Crystal & Symmetry & Theory & Result \\
\hline
distorted trirutile CrTa$_{2}$O$_{6}$ & - & r2SCAN+U shifted to the HSE06 gap & static refractive index n(0) 2.60; ε$_{inf}$ 6.76; refractive index at 589 nm 1.48; long-wavelength refractive-index anisotropy 0.223; 589 nm birefringence 1.683; direct optical absorption onset E$_{onset}$ at 1 μm⁻¹ 1.59 eV \\
Na2CdZn2O4 & C2/m & r2SCAN shifted to the HSE06 gap & static refractive index n(0) 1.87; ε$_{inf}$ 3.51; refractive index at 589 nm 1.95; long-wavelength refractive-index anisotropy 0.135; 589 nm birefringence 0.137; direct optical absorption onset E$_{onset}$ at 1 μm⁻¹ 2.87 eV \\
Na$_{2}$GeS$_{3}$ & P2$_{1}$/c, No. 14 & r2SCAN shifted to the HSE06 gap & static refractive index n(0) 2.06; ε$_{inf}$ 4.25; refractive index at 589 nm 2.14; long-wavelength refractive-index anisotropy 0.050; 589 nm birefringence 0.051; Abbe's number 17 \\
C$_{13}$H$_{11}$CuN$_{3}$O$_{6}$ & P-1, No. 2 & r2SCAN+rVV10 shifted to the HSE06 gap & static refractive index n(0) 1.81; ε$_{inf}$ 3.26; refractive index at 589 nm 1.86; long-wavelength refractive-index anisotropy 0.497; 589 nm birefringence 0.557; Abbe's number 22 \\
Ba$_{2}$AlO$_{3}$F & P4/nmm, No. 129 & r2SCAN shifted to the HSE06 gap & static refractive index n(0) 1.82; ε$_{inf}$ 3.31; refractive index at 589 nm 1.84; long-wavelength refractive-index anisotropy 0.013; 589 nm birefringence 0.015; Abbe's number 51 \\
C$_{18}$H$_{17}$BrO$_{2}$S & P-1, No. 2 & r2SCAN+rVV10 shifted to the HSE06 gap & static refractive index n(0) 1.81; ε$_{inf}$ 3.29; refractive index at 589 nm 1.86; long-wavelength refractive-index anisotropy 0.240; 589 nm birefringence 0.271; Abbe's number 22 \\
Y$_{2}$Br$_{5}$ & P2$_{1}$/m, No. 11 & r2SCAN+rVV10 shifted to the HSE06 gap & static refractive index n(0) 2.31; ε$_{inf}$ 5.34; refractive index at 589 nm 2.18; long-wavelength refractive-index anisotropy 0.339; 589 nm birefringence 0.403; direct optical absorption onset E$_{onset}$ at 1 μm⁻¹ 1.15 eV \\
SrSiTeO$_{6}$ & P312, No. 149 & r2SCAN shifted to the HSE06 gap & static refractive index n(0) 1.76; ε$_{inf}$ 3.10; refractive index at 589 nm 1.78; long-wavelength refractive-index anisotropy 0.058; 589 nm birefringence 0.063; Abbe's number 53 \\
NaFe$_{2}$Cl$_{6}$ & C2, No. 5 & r2SCAN+U+rVV10 shifted to the HSE06 gap & static refractive index n(0) 1.80; ε$_{inf}$ 3.25; refractive index at 589 nm 1.87; long-wavelength refractive-index anisotropy 0.041; 589 nm birefringence 0.083; direct optical absorption onset E$_{onset}$ at 1 μm⁻¹ 2.64 eV \\
Na$_{3}$Ga$_{2}$RhO$_{6}$ & C2/m, No. 12 & r2SCAN shifted to the HSE06 gap & static refractive index n(0) 1.93; ε$_{inf}$ 3.72; refractive index at 589 nm 1.97; long-wavelength refractive-index anisotropy 0.140; 589 nm birefringence 0.155; Abbe's number 35 \\
Cs$_{3}$SnPSe$_{7}$ & P-1, No. 2 & r2SCAN+rVV10 shifted to the HSE06 gap & static refractive index n(0) 2.25; ε$_{inf}$ 5.05; refractive index at 589 nm 2.44; long-wavelength refractive-index anisotropy 0.212; 589 nm birefringence 0.299; direct optical absorption onset E$_{onset}$ at 1 μm⁻¹ 2.51 eV \\
SrY$_{2}$Se$_{4}$ & Pnma, No. 62 & r2SCAN+rVV10 shifted to the HSE06 gap & static refractive index n(0) 2.48; ε$_{inf}$ 6.15; refractive index at 589 nm 2.66; long-wavelength refractive-index anisotropy 0.047; 589 nm birefringence 0.063; direct optical absorption onset E$_{onset}$ at 1 μm⁻¹ 2.93 eV \\
GdAcO$_{3}$ & Pnma, No. 62 & r2SCAN shifted to the HSE06 gap & static refractive index n(0) 2.01; ε$_{inf}$ 4.04; refractive index at 589 nm 2.05; long-wavelength refractive-index anisotropy 0.036; 589 nm birefringence 0.039; Abbe's number 41 \\
K2TcI2Br4 & C2/m & r2SCAN+rVV10 shifted to the HSE06 gap & static refractive index n(0) 2.19; ε$_{inf}$ 4.77; refractive index at 589 nm 2.52; long-wavelength refractive-index anisotropy 0.169; 589 nm birefringence 0.354; direct optical absorption onset E$_{onset}$ at 1 μm⁻¹ 2.41 eV \\
Rb$_{3}$VCl$_{6}$ & C2/c, No. 15 & r2SCAN+U+rVV10 shifted to the HSE06 gap & static refractive index n(0) 1.69; ε$_{inf}$ 2.85; refractive index at 589 nm 1.72; long-wavelength refractive-index anisotropy 0.011; 589 nm birefringence 0.014; Abbe's number 31 \\
PbMn$_{5}$Cl$_{12}$ & C2/m, No. 12 & r2SCAN+U+rVV10 shifted to the HSE06 gap & static refractive index n(0) 1.86; ε$_{inf}$ 3.48; refractive index at 589 nm 1.90; long-wavelength refractive-index anisotropy 0.062; 589 nm birefringence 0.067; Abbe's number 34 \\